DFT results

| Compound | Case | Method | Remark | C_Q (e²qQ/h) of ¹⁷O [MHz] |
|---|---|---|---|---|
| In-Ga-O in the amorphous phase (In:Ga at. ratio 1:2) | O atom (bonded to 3 In at 2.04 to 2.16 Å), quenched, defect-free, sample ID 4 | r2SCAN with semicore states | such values missed their lab check; a learned potential made the glass | 4.99 |